At the r2SCAN+SOC level, monoclinic AlHfZr (space group #12) (superlattice period 2 + 2) shows an average DOS within approximately ±0.4 eV of the Fermi level of 0.794 states/eV per atom. According to DFT-PBEsol, tetragonal Ru₃Ti₄W (space group #123) has an average DOS within approximately ±0.4 eV of the Fermi level of 0.539 states/eV per atom, a Hill shear modulus of 101.7 GPa, an E_VRH of 265.3 GPa, an elastic stiffness c11 of 388.2 GPa, an elastic stiffness c12 of 156.8 GPa and an elastic stiffness c13 of 139.1 GPa. At the DFT-r2SCAN level, MgCdGe2P4 (space group R3m) (2 + 2 superlattice) shows an average DOS within approximately ±0.4 eV of the Fermi level of 0.174 states/eV per atom. According to DFT-PBEsol, tetragonal Au₃Mo (space group #139) has an average DOS within approximately ±0.4 eV of the Fermi level of 0.844 states/eV per atom, a degree of spin polarisation around E_F of 21.13 % and a largest on-site spin moment of 0.761 μB. According to DFT-r2SCAN, V4InGaC2 (space group P-6m2) (1 + 1 superlattice) has an average DOS within approximately ±0.4 eV of the Fermi level of 0.611 states/eV per atom. At the DFT-PBEsol level, triclinic C₄Fe₂LaY (space group #1) (superlattice period 1 + 1) (remark: doubtful) shows an average DOS within approximately ±0.4 eV of the Fermi level of 0.570 states/eV per atom, a degree of spin polarisation around E_F of -8.99 % and a largest on-site spin moment of 0.862 μB. At the DFT-HSE06 level, cubic AlV₄W (space group #216) shows an average DOS within approximately ±0.4 eV of the Fermi level of 0.965 states/eV per atom. According to DFT-HSE06, tetragonal Co₆NbTa (space group #123) (superlattice period 1 + 1) has an average DOS within approximately ±0.4 eV of the Fermi level of 0.401 states/eV per atom. According to DFT-PBEsol, Sc3Ru2Fe (space group Cmmm) has an average DOS within approximately ±0.4 eV of the Fermi level of 1.022 states/eV per atom, a degree of spin polarisation around E_F of -48.04 % and a largest on-site spin moment of 1.792 μB. At the DFT-r2SCAN level, tetragonal AsCa₂PPb₂ (space group #99) shows an average DOS within approximately ±0.4 eV of the Fermi level of 0.225 states/eV per atom, a Hill shear modulus of 23.26 GPa, an E_VRH of 59.21 GPa, an elastic stiffness c11 of 75.73 GPa, an elastic stiffness c12 of 46.36 GPa and an elastic stiffness c13 of 20.14 GPa. At the DFT-r2SCAN level, La2Ce2Au3Ga (space group Pmm2) (1 + 1 superlattice) shows an average DOS within approximately ±0.4 eV of the Fermi level of 1.075 states/eV per atom, a degree of spin polarisation around E_F of 29.23 % and a largest on-site spin moment of 1.052 μB. According to DFT-PBEsol, monoclinic Co₂Fe₃Mn₃ (space group #11) (superlattice period 2 + 2) (remark: doubtful: the average over energy may be far from the value at the Fermi level itself, and can even change the other way) has an average DOS within approximately ±0.4 eV of the Fermi level of 1.192 states/eV per atom.